Computed values

We ran LAK with a full core hole on r²SCAN geometries on an O atom (neighbours Ga at 1.89 Å (which has 4 O), Ga at 2.04 Å (5 O), Zn at 2.08 Å (4 O), Zn at 2.16 Å (4 O); 3.71 Å from the defect) at an O vacancy (charge +2; the missing O was bonded to 1 Ga and 2 Zn; nearest metals Zn at 2.3 Å, Zn at 3.0 Å, Ga at 3.4 Å, Zn at 3.5 Å and Ga at 3.6 Å) in InGaZnO₄ in the amorphous state (convolved with a 1 eV broadening function, energies calibrated on the observed peak of ZnO) (remark: such values missed their lab check; a learned potential made the glass; includes a lasting rearrangement of the glass) and found that its O K-edge absorption onset at a cross section of 0.25 Mb is 532.27 eV, its E_centroid (O K-edge XAS, 528–548 eV) is 538.38 eV, its energy position of peak 1 of 2 in the O K-edge X-ray absorption near-edge structure is 534.8 eV and its hν at the 2nd of 2 O K-edge absorption maxima is 541.2 eV.